DFT results

We ran SCAN+rVV10 on AlGeP (P3m1) and found that its formation enthalpy is -0.43 eV per atom. We ran LDA on Ca₆SnO₈ (Fm3̄m) and found that its formation enthalpy is -3.09 eV per atom. When CsRbN₃I (P42₁2) is calculated with r²SCAN, the formation enthalpy is -0.75 eV per atom. We ran LDA on Hg₂ZnSSe₂ (P3m1) (remark: doubtful: it includes the strain energy of another functional's geometry) and found that its formation enthalpy is -0.35 eV per atom. We ran MS2 on Li₂HgGeS₂Se₂ (C2) (remark: doubtful: it includes the strain energy of another functional's geometry) and found that its formation enthalpy is -0.77 eV per atom. We ran SOGGA on TiPdRhGa (I4̄m2) and found that its formation enthalpy is -0.81 eV per atom. We ran r²SCAN on K₂I₃Cl (P1̄) and found that its formation enthalpy is -1.34 eV per atom. We ran LDA on Cu3AuZn4 (P4/mmm) and found that its formation enthalpy is -0.15 eV per atom. When YLuH₄ (P4/mmm) ((1+1) SL) is calculated with MACE-MPA-0 (machine-learned potential), the formation enthalpy is -0.76 eV per atom. When CaCsSCl (R3m) is calculated with LDA, the formation enthalpy is -2.10 eV per atom. When CaRuSi₂ (P4/mmm) is calculated with WC, the formation enthalpy is -0.45 eV per atom. When VFe₂ (I4/mmm) is calculated with TM (remark: doubtful), the formation enthalpy is -0.13 eV per atom. We ran SCAN on HfMo3C2N2 (P3m1) (remark: doubtful: it includes the strain energy of another functional's geometry) and found that its formation enthalpy is -0.39 eV per atom. When Ag₂Ni₃Sn₂ (R3̄m) is calculated with HSE06, the formation enthalpy is -0.08 eV per atom. When AgAl2AsSe2 (I-4m2) is calculated with vdW-DF-C09, the formation enthalpy is -0.51 eV per atom. We ran PET-MAD-S 1.6+D3(BJ) (machine-learned potential) on Rb₃HCl₂ (P3̄m1) and found that its formation enthalpy is -1.62 eV per atom.